Simulation summary

When Sr4CrFeO6 (C2/m) (-0.8% uniaxial strain along [001]) is calculated with DFT-LDA, the largest single-site spin moment (m_max) is 3.289 Bohr magnetons.

We ran r2SCAN meta-GGA on Cd2CrAl3O8 (R-3m) and found that its largest single-site spin moment (m_max) is 2.901 Bohr magnetons.

When Zn2NiO3 (P-3m1) is calculated with TASK, the largest single-site spin moment (m_max) is 1.687 Bohr magnetons.

When VTe (Cmcm) (uniaxial strain ∥ [100]: +1.2%) is calculated with GGA-PBEsol (remark: doubtful: the result may have an error that comes from the set-up or the analysis), the largest single-site spin moment (m_max) is 1.855 Bohr magnetons.

When Li3UO4 (I4/mmm) is calculated with PBEsol+U+SOC, the largest single-site spin moment (m_max) is 0.858 Bohr magnetons and the maximum magnitude of the site-projected orbital moment is 1.053 Bohr magnetons.

When Cu2CoSnS4 (Fmm2) is calculated with GGA-PBEsol, the largest single-site spin moment (m_max) is 1.842 Bohr magnetons.

When NpF3 (P63/m) is calculated with HSEsol, the largest single-site spin moment (m_max) is 3.495 Bohr magnetons.

We ran MVS on FeSbO4 (I41md) and found that its largest single-site spin moment (m_max) is 4.131 Bohr magnetons.

When OsHBr2Cl4 (C2/m) is calculated with HSE06+D3, the largest single-site spin moment (m_max) is 2.086 Bohr magnetons.

When VPt2S2Se4 (P3m1) (antiferromagnetic order between adjacent (10-10) planes) is calculated with HSE06+D3(BJ), the largest single-site spin moment (m_max) is 1.640 Bohr magnetons.

We ran GGA-PBEsol on BaLaNiSbO6 (Cm) (lattice parameters set to BaLaNiBiO6 values) and found that its largest single-site spin moment (m_max) is 1.545 Bohr magnetons.

We ran r²SCAN+rVV10 on MnPdSeS3 (Cm) (-0.8% uniaxial strain along [010]) and found that its largest single-site spin moment (m_max) is 3.164 Bohr magnetons, its strain energy E_s is 0.397 meV per atom and its uniaxial stress (+ tensile, − compressive) is -0.877 GPa.

When RuTiTaO6 (P42nm) (-1.5% (001) biaxial strain) is calculated with r2SCAN meta-GGA, the largest single-site spin moment (m_max) is 0.821 Bohr magnetons, the strain energy E_s is 5.597 meV per atom and the average in-plane stress (σ_xx + σ_yy)/2 (tensile > 0) is -5.098 GPa.

We ran r2SCAN meta-GGA on HoCsSe2 (R-3m) and found that its largest single-site spin moment (m_max) is 3.845 Bohr magnetons.

We ran DFT-LDA on HfZrVS6 (P3m1) and found that its largest single-site spin moment (m_max) is 1.043 Bohr magnetons.

When CoPtBr6 (C2/m) (antiferromagnetic order between adjacent (110) planes) is calculated with DFT-LDA, the largest single-site spin moment (m_max) is 2.293 Bohr magnetons.

We ran r2SCAN meta-GGA on Ag2MnSeO6 (R3) (lattice parameters set to Ag2MnTeO6 values) and found that its largest single-site spin moment (m_max) is 2.915 Bohr magnetons and its optical transition energy (median) is 3.938 eV.

We ran r²SCANh on W2MoVTe8 (P3m1) and found that its largest single-site spin moment (m_max) is 1.355 Bohr magnetons.

When CsNiRhCl6 (P-31m) (+3% [11-20]/[1-100] shear strain) is calculated with GGA-PBEsol, the largest single-site spin moment (m_max) is 1.213 Bohr magnetons, the strain energy E_s is -0.696 meV per atom and the shear component of the stress tensor is 0.213 GPa.

When Mn2CoInN (P4/mmm) is calculated with sX-LDA, the largest single-site spin moment (m_max) is 4.162 Bohr magnetons.

When Na3MnO4 (I-42m) is calculated with PBEsol+U, the largest single-site spin moment (m_max) is 1.904 Bohr magnetons.

When Pt2Ti2MoWS12 (C2) is calculated with HSE06 hybrid DFT, the largest single-site spin moment (m_max) is 1.946 Bohr magnetons.

When Y2MnZrS6 (R3) (FM configuration) is calculated with LDA+U, the largest single-site spin moment (m_max) is 4.267 Bohr magnetons.

We ran HSE06 hybrid DFT on IrF4 (Fdd2) (-1% (100) biaxial strain) and found that its largest single-site spin moment (m_max) is 0.738 Bohr magnetons.